rock-salt TiN (space group Fm-3m); PBEsol; average DOS within approximately ±0.2 eV of the Fermi level 0.390 states/eV per atom; avg. Fermi velocity vF 7.523 10⁵ m/s
B1 ScN, -2.4% uniaxial strain parallel to [110]; RPBE; average DOS within approximately ±0.2 eV of the Fermi level 0.019 states/eV per atom; E_strained − E_unstrained 8.152 meV atom⁻¹; stress along the uniaxial loading direction (positive for tension) -9.169 GPa
LiCd2 (space group #191); PBE+D3(BJ); average DOS within approximately ±0.2 eV of the Fermi level 0.278 states/eV per atom; avg. Fermi velocity vF 10.85 10⁵ m/s
ZnGeN2 (space group #187); PBE+D3(BJ) (remark: doubtful); average DOS within approximately ±0.2 eV of the Fermi level 0.338 states/eV per atom
LaNiHgSi (space group #65), biaxially strained by +2% in the (001) plane, cell otherwise fixed; PBE; average DOS within approximately ±0.2 eV of the Fermi level 0.705 states/eV per atom; E_strained − E_unstrained 10.39 meV atom⁻¹; mean in-plane stress σ∥ (positive = tensile) 3.756 GPa
ScI2 (space group Fm-3m); PBE; average DOS within approximately ±0.2 eV of the Fermi level 1.964 states/eV per atom; avg. Fermi velocity vF 1.340 10⁵ m/s
W2MoGeSi5 (space group #8); r2SCAN; average DOS within approximately ±0.2 eV of the Fermi level 0.075 states/eV per atom
PdFe (space group #221); PBE (remark: not the ground state); average DOS within approximately ±0.2 eV of the Fermi level 1.459 states/eV per atom; electron spin polarization in an energy window around EF -84.04 %; largest local magnetic moment (spin contribution) 3.154 μ_B [experiment: PdFe (CuAuI type, P4/mmm): ordered moment = 2.85 μB (for Fe)]
L10 PtZn (space group P4/mmm); PBEsol; average DOS within approximately ±0.2 eV of the Fermi level 0.215 states/eV per atom; avg. Fermi velocity vF 11.70 10⁵ m/s; G_VRH 74.28 GPa; E_VRH 198.8 GPa; elastic constant C11 338.2 GPa; elastic constant C12 113.6 GPa
CrTiN2 (space group #123), -3% strain along the [001] axis, no transverse cell relaxation; PBE; average DOS within approximately ±0.2 eV of the Fermi level 0.345 states/eV per atom; avg. Fermi velocity vF 5.260 10⁵ m/s; electron spin polarization in an energy window around EF -10.88 %; largest local magnetic moment (spin contribution) 2.241 μ_B; E_strained − E_unstrained 18.61 meV atom⁻¹; stress along the uniaxial loading direction (positive for tension) -21.50 GPa
ThCr2Si2-type SrPd2Sb2, -0.75% biaxial strain parallel to (001); PBEsol; average DOS within approximately ±0.2 eV of the Fermi level 0.375 states/eV per atom; E_strained − E_unstrained 0.874 meV atom⁻¹; mean in-plane stress σ∥ (positive = tensile) -0.782 GPa
PtNiSi (space group #119); r2SCAN; average DOS within approximately ±0.2 eV of the Fermi level 0.489 states/eV per atom; avg. Fermi velocity vF 5.823 10⁵ m/s
HfZrNbN3 (space group I4mm), -2% biaxial strain in the (110) plane; PBEsol (remark: doubtful: the average over energy may be far from the value at the Fermi level itself, and can even change the other way); average DOS within approximately ±0.2 eV of the Fermi level 0.358 states/eV per atom
CrNiSe2 (space group P-3m1); PBEsol; average DOS within approximately ±0.2 eV of the Fermi level 0.633 states/eV per atom; avg. Fermi velocity vF 3.341 10⁵ m/s; electron spin polarization in an energy window around EF 52.30 %; largest local magnetic moment (spin contribution) 2.725 μ_B
Ta2ZrMoC2 (space group #156); PBEsol; average DOS within approximately ±0.2 eV of the Fermi level 0.570 states/eV per atom
GaSn3 (space group #225), pressurized to 3 GPa; TPSS; average DOS within approximately ±0.2 eV of the Fermi level 0.567 states/eV per atom
Nb3Cr3C4 (space group #99), pressurized to 2.5 GPa; r2SCAN; average DOS within approximately ±0.2 eV of the Fermi level 0.528 states/eV per atom; electron spin polarization in an energy window around EF 37.35 %; largest local magnetic moment (spin contribution) 3.118 μ_B
Pd2Ge (space group #194); PBEsol; average DOS within approximately ±0.2 eV of the Fermi level 0.511 states/eV per atom
TiMo (space group Cmmm); optB88-vdW; average DOS within approximately ±0.2 eV of the Fermi level 1.155 states/eV per atom; avg. Fermi velocity vF 4.612 10⁵ m/s; G_VRH 46.32 GPa; E_VRH 128.0 GPa
Si5C4Sn (space group #160); r²SCAN+rVV10; average DOS within approximately ±0.2 eV of the Fermi level 0.179 states/eV per atom
FeMn2Ni (space group #10); PBEsol (remark: doubtful); average DOS within approximately ±0.2 eV of the Fermi level 1.548 states/eV per atom; avg. Fermi velocity vF 2.352 10⁵ m/s; electron spin polarization in an energy window around EF -2.77 %; largest local magnetic moment (spin contribution) 1.646 μ_B; unscreened plasma energy averaged over polarisation directions 5.429 eV; orientationally averaged ρλ figure of merit 5.180 10⁻¹⁶ Ω m²
Sb4PI (space group #99); r2SCAN; average DOS within approximately ±0.2 eV of the Fermi level 0.469 states/eV per atom
Ti3MoN2 (space group #44), -2% biaxial strain parallel to (100); PBEsol (remark: doubtful: the average over energy may be far from the value at the Fermi level itself, and can even change the other way); average DOS within approximately ±0.2 eV of the Fermi level 0.653 states/eV per atom
CdSi2 (space group #166); PBE; average DOS within approximately ±0.2 eV of the Fermi level 0.280 states/eV per atom; avg. Fermi velocity vF 11.28 10⁵ m/s